Formula; System; Functional; Remark; Preferred charge state with EF at the top of the valence band of orthorhombic Hf0.5Zr0.5O2 [e]; Stable charge state with the Fermi level at the CBM of orthorhombic Hf0.5Zr0.5O2 [e]
interstitial H near the interface of orthorhombic Hf0.5Zr0.5O2(100) on amorphous Al2O3; 6.5 Å into the orthorhombic Hf0.5Zr0.5O2 from interface 1, bonded to 1 O at charge +1, bonded to 1 Hf + 1 Zr at charge -1; HSE06; "one site in one model; shallow levels aren't counted; its depth differs with its charge"; 1; -1